First-principles data

compound, symmetry, case, method, remark, maximum atomic displacement in the host lattice [Å]
Ga1 La3 Mn1 S7, No. 173, "neutral interstitial O (Oᵢ), 24 atoms per supercell", DFT-r2SCAN, not the ground state, 0.529
Ir3 Y2 Zn1, No. 166, "neutral interstitial O (Oᵢ), 24 atoms per supercell", DFT-r2SCAN, -, 0.354
Au2 In1 Mg4, No. 166, "neutral interstitial Mg (Mgᵢ), 28 atoms per supercell", DFT-r2SCAN, -, 1.815
CaCu2Zn9, P6/mmm, "neutral Cu interstitial, 36-atom cell", DFT-r2SCAN, -, 1.072
Lu1 O6 Sc2 Y1, No. 146, "neutral interstitial Sc (Scᵢ), 40 atoms per supercell", DFT-r2SCAN, -, 0.512
Hf5 Sn3, No. 193, "neutral interstitial B (Bᵢ), 32 atoms per supercell", DFT-r2SCAN, -, 0.102
N2 Nb1 Zr1, No. 186, "neutral interstitial H (Hᵢ), 32 atoms per supercell", DFT-r2SCAN, -, 0.256
Mo4 S5 Te3, No. 6, "neutral interstitial S (Sᵢ), 24 atoms per supercell", r²SCAN+D3(BJ), -, 1.725
Mg2CdZnO4, Cm, "neutral H interstitial, 32-atom cell", DFT-r2SCAN, -, 0.395
C3 Mo2 Si1 Ti6, No. 5, "neutral Mo vacancy defect (v_{Mo}), 24 atoms per supercell", DFT-r2SCAN, -, 2.219
Ge6 Ir7 Y4, No. 229, "neutral interstitial Ir (Irᵢ), 34 atoms per supercell", DFT-r2SCAN, -, 0.444
C3 N3 Ti4 V2, No. 156, "neutral interstitial C (Cᵢ), 48 atoms per supercell", DFT-r2SCAN, -, 0.644
Bi3 Sb2 Sc1 Te9, No. 156, "neutral interstitial Cu (Cuᵢ), 45 atoms per supercell", r²SCAN+D3(BJ), -, 0.089
Au2Zn3Sn2, P63/mmc, "neutral O interstitial, 42-atom cell", DFT-r2SCAN, -, 0.280
Hf6CN, P-31c, "neutral C interstitial, 32-atom cell", DFT-r2SCAN, -, 0.068
Al1 Ca1 Mg1 Zn2, No. 119, "neutral interstitial Mg (Mgᵢ), 25 atoms per supercell", DFT-r2SCAN, -, 0.903
MgSn2O3, Pmmn, "neutral Mg interstitial, 24-atom cell", r²SCAN+D3(BJ), -, 2.533
Ca1 F6 Ga1 In1, No. 149, "neutral interstitial Li (Liᵢ), 27 atoms per supercell", DFT-HSE06, -, 1.591
O8 Pb1 Zr3, No. 121, "neutral O vacancy defect (v_{O}) (3-fold site), 24 atoms per supercell", DFT-HSE06, -, 0.790
Ga2Al5As7, Imm2, "neutral Al interstitial, 28-atom cell", DFT-r2SCAN, -, 1.786
B4 Mo1 Nb1 Ta2, No. 38, "neutral B vacancy defect (v_{B}) (site 2 of 3), 24 atoms per supercell", DFT-r2SCAN, -, 0.065
Fe1 Gd1 Si1, No. 129, "neutral interstitial Fe (Feᵢ), 24 atoms per supercell", DFT-PBEsol, -, 0.261
Cd6 S1 Se2 Te3, No. 115, "neutral interstitial S (Sᵢ), 24 atoms per supercell", DFT-HSE06, -, 1.155
CdZn7SeTe7, P1, "neutral Se interstitial, 32-atom cell", DFT-r2SCAN, -, 1.309
Hf5 Zn1, No. 123, "neutral interstitial Hf (Hfᵢ), 24 atoms per supercell", DFT-r2SCAN, -, 2.516
Li2 Pd1 Sb1, No. 216, "neutral Li vacancy defect (v_{Li}) (next to 4 Li and 4 Pd), 32 atoms per supercell", DFT-r2SCAN, doubtful, 0.278
Ge4 La2 Rh1 Ru3, No. 115, "neutral interstitial La (Laᵢ), 30 atoms per supercell", DFT-r2SCAN, -, 0.652
Ba3 Hf2 Mn1 O9, No. 164, "neutral interstitial Li (Liᵢ), 30 atoms per supercell", DFT-HSE06, -, 0.425
Cd2 S2 Se1 Zn1, No. 156, "neutral interstitial F (Fᵢ), 24 atoms per supercell", DFT-r2SCAN, -, 0.269
Br2 Li1 Rb1, No. 71, "neutral interstitial Li (Liᵢ), 40 atoms per supercell", DFT-r2SCAN, -, 0.240
MnFe2PtNi12, I4/mmm, "neutral N interstitial, 32-atom cell", DFT-r2SCAN, -, 0.161
Fe4 Sc1 V1, No. 216, "neutral interstitial C (Cᵢ), 24 atoms per supercell", DFT-r2SCAN, doubtful, 0.483